Simulation summary

[r²SCAN] CaVC [P1] (remark: the magnetic order is undecided): largest atom-resolved magnetic moment = 0.84 μ_B, μ_0M_s = 0.01 T, absolute spin polarisation at the Fermi level = 0.00 %, energetic preference for ferromagnetism over the lowest-lying alternative ordering = 2 meV per magnetic atom
[r²SCAN+rVV10] Nb3MnP4 [P-6m2, No. 187] (remark: the magnetic order is undecided): largest atom-resolved magnetic moment = 3.01 μ_B, μ_0M_s = 0.29 T, absolute spin polarisation at the Fermi level = 12 %, energetic preference for ferromagnetism over the lowest-lying alternative ordering = 0.0 meV per magnetic atom
[r²SCAN] RbTiCdAs2 [Pnma, No. 62]: largest atom-resolved magnetic moment = 0.80 μ_B, μ_0M_s = 0.09 T, absolute spin polarisation at the Fermi level = 100 %, energetic preference for ferromagnetism over the lowest-lying alternative ordering = 5 meV per magnetic atom
[r²SCAN] LuYMnAl3 [P63mc, No. 186] (remark: the magnetic order is undecided): largest atom-resolved magnetic moment = 3.69 μ_B, μ_0M_s = 0.35 T, absolute spin polarisation at the Fermi level = 12 %, energetic preference for ferromagnetism over the lowest-lying alternative ordering = 1 meV per magnetic atom
[r²SCAN] Fe6GaGe [P4/mmm, No. 123]: largest atom-resolved magnetic moment = 2.67 μ_B, μ_0M_s = 1.83 T, absolute spin polarisation at the Fermi level = 32 %, energetic preference for ferromagnetism over the lowest-lying alternative ordering = 46 meV per magnetic atom
[r²SCAN] ZnScN [P63/mmc, No. 194] (remark: the magnetic order is undecided): largest atom-resolved magnetic moment = 0.09 μ_B, μ_0M_s = 0.02 T, absolute spin polarisation at the Fermi level = 78 %, energetic preference for ferromagnetism over the lowest-lying alternative ordering = 3 meV per magnetic atom
[r²SCAN] TiMo2Ga [Fm-3m, No. 225]: largest atom-resolved magnetic moment = 0.50 μ_B, μ_0M_s = 0.31 T, absolute spin polarisation at the Fermi level = 9 %, energetic preference for ferromagnetism over the lowest-lying alternative ordering = 7.6 meV per magnetic atom
[r²SCAN] In2RuO6 [P212121] (remark: the magnetic order is undecided): largest atom-resolved magnetic moment = 1.06 μ_B, μ_0M_s = 0.21 T, absolute spin polarisation at the Fermi level = 100 %, energetic preference for ferromagnetism over the lowest-lying alternative ordering = 3 meV per magnetic atom
[r²SCAN] Pb2FeRuO6 [C2/m, No. 12]: largest atom-resolved magnetic moment = 3.77 μ_B, μ_0M_s = 0.00 T
[r²SCAN] Y5Fe2Ni [P3m1, No. 156]: largest atom-resolved magnetic moment = 1.81 μ_B, μ_0M_s = 0.18 T, absolute spin polarisation at the Fermi level = 24 %, energetic preference for ferromagnetism over the lowest-lying alternative ordering = 8 meV per magnetic atom
[r²SCAN] MnTaO4 [I41md]: largest atom-resolved magnetic moment = 3.32 μ_B, μ_0M_s = 0.70 T, energetic preference for ferromagnetism over the lowest-lying alternative ordering = 10.9 meV per magnetic atom
[r²SCAN] Sn5C [P-3m1, No. 164] (remark: the magnetic order is undecided): largest atom-resolved magnetic moment = 0.19 μ_B, μ_0M_s = 0.00 T, absolute spin polarisation at the Fermi level = 0.00 %, energetic preference for ferromagnetism over the lowest-lying alternative ordering = -1 meV per magnetic atom
[HSE06] KSrMg2CoFe7O16 [P1]: largest atom-resolved magnetic moment = 3.68 μ_B, μ_0M_s = 0.00 T, energetic preference for ferromagnetism over the lowest-lying alternative ordering = -369 meV per magnetic atom
[r²SCAN] GdHf4Fe5 [P4/mmm, No. 123] (remark: the magnetic order is undecided): largest atom-resolved magnetic moment = 7.39 μ_B, μ_0M_s = 0.28 T, absolute spin polarisation at the Fermi level = 40 %
[r²SCAN+U] Ag4Fe2Mo3O14 [R3m, No. 160]: largest atom-resolved magnetic moment = 3.85 μ_B, μ_0M_s = 0.00 T, energetic preference for ferromagnetism over the lowest-lying alternative ordering = -195 meV per magnetic atom
[r²SCAN+U] Sc2GaTiO5 [P-1, No. 2] (remark: the magnetic order is undecided): largest atom-resolved magnetic moment = 0.67 μ_B, μ_0M_s = 0.07 T, absolute spin polarisation at the Fermi level = 11 %, energetic preference for ferromagnetism over the lowest-lying alternative ordering = -1 meV per magnetic atom
[r²SCAN] Au2RuO5 [P21/m, No. 11]: largest atom-resolved magnetic moment = 0.77 μ_B, μ_0M_s = 0.00 T, absolute spin polarisation at the Fermi level = 0.00 %, energetic preference for ferromagnetism over the lowest-lying alternative ordering = -101 meV per magnetic atom
[r²SCAN+U] NiIrO4 [P-421m, No. 113]: largest atom-resolved magnetic moment = 1.39 μ_B, μ_0M_s = 0.19 T, absolute spin polarisation at the Fermi level = 27 %, energetic preference for ferromagnetism over the lowest-lying alternative ordering = 12 meV per magnetic atom
[r²SCAN] Ni9Rh4In3 [P-43m, No. 215]: largest atom-resolved magnetic moment = 0.84 μ_B, μ_0M_s = 0.37 T, absolute spin polarisation at the Fermi level = 38 %, energetic preference for ferromagnetism over the lowest-lying alternative ordering = 53 meV per magnetic atom
[r²SCAN] MgCrN2 [R-3m, No. 166]: largest atom-resolved magnetic moment = 1.89 μ_B, μ_0M_s = 0.63 T, energetic preference for ferromagnetism over the lowest-lying alternative ordering = 10 meV per magnetic atom
[r²SCAN+U+rVV10] Mn2F5 [C2/c, No. 15]: largest atom-resolved magnetic moment = 4.16 μ_B, μ_0M_s = 0.00 T, energetic preference for ferromagnetism over the lowest-lying alternative ordering = -6 meV per magnetic atom
[r²SCAN] YNbCo [P4/mmm]: largest atom-resolved magnetic moment = 1.56 μ_B, μ_0M_s = 0.00 T, absolute spin polarisation at the Fermi level = 0.00 %, energetic preference for ferromagnetism over the lowest-lying alternative ordering = -6 meV per magnetic atom
[r²SCAN] CaMn2Co5 [P-3m1, No. 164] (remark: the magnetic order is undecided): largest atom-resolved magnetic moment = 3.50 μ_B, μ_0M_s = 1.51 T, absolute spin polarisation at the Fermi level = 26 %, energetic preference for ferromagnetism over the lowest-lying alternative ordering = 0.0 meV per magnetic atom
[r²SCAN+rVV10] FeNb4Te4 [Ibam, No. 72] (remark: the magnetic order is undecided): largest atom-resolved magnetic moment = 1.78 μ_B, μ_0M_s = 0.00 T, absolute spin polarisation at the Fermi level = 0.00 %, energetic preference for ferromagnetism over the lowest-lying alternative ordering = -2 meV per magnetic atom